Calculated properties

r2SCAN ΔSCF on r2SCAN+rVV10 geometries predicts that an F atom (in F2N; bonded to N; one of 2 alike) of reacted NF3 (split into F2N (on Ge) and F (on Ge)) on Ge(100)-(2×1) with the dangling bond of every dimer atom saturated by one H (at a coverage of 0.78/nm²) (remark: other products may be lower; less sure, as electrons probably drifted into a level that the hole pulls down) has a binding energy Eb of the fluorine 1s level with respect to the vacuum level of the surface without adsorbates (calibrated to one measured line) of 690.34 eV. r2SCAN ΔSCF on r2SCAN+rVV10 geometries predicts that an F atom (bonded to Hf of the surface) of reacted HF (split into F (on Hf) and H (on O)) on a-HfO₂ (6.7 F/nm²) (at a coverage of 0.84/nm²) (remark: its lab check passed, but had no case like this; one small patch, and a learned potential made the glass; the surface is metastable, as it has a lower form; other products may be lower) has a binding energy Eb of the fluorine 1s level with respect to the vacuum level of the surface without adsorbates (calibrated to one measured line) of 689.40 eV. HSE06 ΔSCF on r2SCAN+rVV10 geometries gives a surface F atom (bonded to Al; 0.1 Å below the adsorbate-free surface's top heavy atom; one of 4 alike) beside intact adsorbed BCl3 on AlN(0001) surface with three F atoms per four surface Al atoms (at a coverage of 1.00/nm²) (remark: its lab check passed, but had no case like this; the slab has an unscreened polarization field; the slab's own field lowers the top's lines by roughly 0.55 eV against the substrate's; a bond of the surface opens) a binding energy Eb of the fluorine 1s level with respect to the vacuum level of the surface without adsorbates (calibrated to one measured line) of 690.07 eV. HSE06 ΔSCF predicts that an added F atom (bonded to 1 Ge at 1.78 Å; 0.9 Å into the amorphous HfO2 from the interface) at a Ge dangling bond (backed by three Ge) with added F (charge 0; 0.1 Å into the amorphous HfO2 from the interface) in a stack of HfO₂/Ge(001) (remark: atoms' shifts narrowly missed their lab check; one small model of the interface; includes a wider rearrangement of the stack; atoms move off their sites) has a F 1s BE (vs. Ge VBM, calibrated to one measured peak) of 683.18 eV. r2SCAN ΔSCF on r2SCAN+rVV10 geometries predicts that an F atom (bonded to Si) of intact adsorbed SiF2 on bare Mo(110) (coverage 0.89 per nm²) (remark: its lab check passed, but had no case like this) has a BE(F 1s) relative to the Fermi edge with single-line experimental calibration of 685.41 eV. PBEsol ΔSCF on r2SCAN+rVV10 geometries predicts that an F atom (bonded to Mo; one of 3 alike) of intact adsorbed MoF6 on fluorinated hexagonal (wurtzite) ZnO(101̄0) with a surface F density of 11.9 nm⁻² (at a coverage of 0.75/nm²) (remark: its lab check passed, but had no case like this; the surface is metastable, as it has a lower form; partly dissociated, with a bond stretched by over 18%; at best metastable, as a reacted form is lower; a bond of the surface opens; less sure, as electrons probably drifted into a level that the hole pulls down) has a binding energy Eb of the fluorine 1s level with respect to the vacuum level of the surface without adsorbates (calibrated to one measured line) of 691.47 eV. PBEsol ΔSCF on r2SCAN+rVV10 geometries predicts that an F atom (bonded to C, and to Ti of the surface; one of 2 alike) of intact adsorbed CH2F2 on clean TiN(100) (at a coverage of 0.86/nm²) (remark: its lab check passed, but had no case like this; the hole is probably overscreened in this small cell) has a BE(F 1s) relative to the Fermi edge with single-line experimental calibration of 688.76 eV. r2SCAN ΔSCF on r2SCAN+rVV10 geometries predicts that an F atom (in F6Mo; bonded to Mo; one of 4 alike) of reacted MoF6 (split into F5MoO (with O from the slab, on Ga) and F (on Ga)) on hydroxylated β-Ga₂O₃(010) surface with 5.8 terminal and 5.8 bridging OH groups per nm² (at a coverage of 0.73/nm²) (remark: its lab check passed, but had no case like this; other products may be lower) has a binding energy Eb of the fluorine 1s level with respect to the vacuum level of the surface without adsorbates (calibrated to one measured line) of 689.72 eV. r2SCAN ΔSCF on r2SCAN+rVV10 geometries predicts that an F atom (bonded to Si, and to Ir of the surface) of intact adsorbed SiMe3F on Ir(111), with a quarter layer of O in fcc hollows (2×2) (coverage 0.98 per nm²) (remark: its lab check passed, but had no case like this) has a BE(F 1s) relative to the Fermi edge with single-line experimental calibration of 685.48 eV. r2SCAN ΔSCF on r2SCAN+rVV10 geometries gives an F atom (in a molecule with no bond to the surface; bonded to Xe; accepting an H bond from O; one of 2 alike) of intact adsorbed XeF2 on amorphous InGaZnO4 with 6.9 OH per nm² (coverage 0.86 per nm²) (remark: its lab check passed, but had no case like this; one small patch, and a learned potential made the glass; the surface is metastable, as it has a lower form; at best metastable, as a reacted form is lower; less sure, as electrons probably drifted into a level that the hole pulls down; a charge-transfer final state, so the main line may lie higher) a binding energy Eb of the fluorine 1s level with respect to the vacuum level of the surface without adsorbates (calibrated to one measured line) of 690.03 eV. PBEsol ΔSCF on r2SCAN+rVV10 geometries predicts that a surface F atom (bonded to Ga, and to Mo of the adsorbate; level with the adsorbate-free surface's top heavy atom) beside reacted MoO2Cl2 (turned into Cl2FMoO2 (with F from the slab, on F and Ga)) on GaN(10-10), with one F on each top Ga and one H on each top N (coverage 1.01 per nm²) (remark: its lab check passed, but had no case like this; other products may be lower) has a binding energy Eb of the fluorine 1s level with respect to the vacuum level of the surface without adsorbates (calibrated to one measured line) of 690.97 eV. PBEsol ΔSCF on r2SCAN+rVV10 geometries predicts that an F atom (in F5W; bonded to W) of the adsorbed product of the step WF6 → WF5* + F* on bare Co(0001) (coverage 1.19 per nm²) (remark: its lab check passed, but had no case like this; the product may have lower forms) has a BE(F 1s) relative to the Fermi edge with single-line experimental calibration of 684.39 eV. r2SCAN ΔSCF on r2SCAN+rVV10 geometries gives an F atom (bonded to Ti of the surface; F-surface Ti 1.95 Å) of reacted NF3 (split into NO (with O from the slab, with no bond to the surface) and 3 × F (on Ti)) on clean anatase TiO₂(101) (at a coverage of 0.86/nm²) (remark: its lab check passed, but had no case like this; other products may be lower; less sure, as electrons probably drifted into a level that the hole pulls down) a binding energy Eb of the fluorine 1s level with respect to the vacuum level of the surface without adsorbates (calibrated to one measured line) of 689.79 eV. PBEsol ΔSCF on HSE06 geometries gives an added F atom (bonded to 1 Si at 1.62 Å; 0.3 Å into the amorphous InGaZnO4 from the interface) at an O vacancy with added H and F (charge +2; 0.9 Å into the amorphous InGaZnO4 from the interface) in a stack of SiO₂ on InGaZnO₄ (both amorphous, model 2) (remark: atoms' shifts narrowly missed their lab check; one small model of the interface) a F 1s core-level binding energy referenced to the a-InGaZnO₄ VBM (calibrated against one experimental line) of 686.27 eV. r2SCAN ΔSCF on r2SCAN+rVV10 geometries predicts that an F atom (in F5W; bonded to W; accepting an H bond from O; one of 4 alike) of the adsorbed product of the step O-H* + WF6 → O-WF5* + HF on 4H-SiC(0001) surface functionalized with one OH at each top-layer Si site (at a coverage of 1.02/nm²) (remark: its lab check passed, but had no case like this; an idealized termination; the product may have lower forms; less sure, as electrons probably drifted into a level that the hole pulls down) has a binding energy Eb of the fluorine 1s level with respect to the vacuum level of the surface without adsorbates (calibrated to one measured line) of 690.86 eV. r2SCAN ΔSCF on r2SCAN+rVV10 geometries gives an F atom (bonded to W; one of 6 alike) of intact adsorbed WF6 on NH₂- and NH-covered beta-phase Si₃N₄(101̄0) (4.5 and 4.5 per nm², respectively) (at a coverage of 0.76/nm²) (remark: its lab check passed, but had no case like this; a bond of the surface opens; less sure, as electrons probably drifted into a level that the hole pulls down) a binding energy Eb of the fluorine 1s level with respect to the vacuum level of the surface without adsorbates (calibrated to one measured line) of 688.87 eV.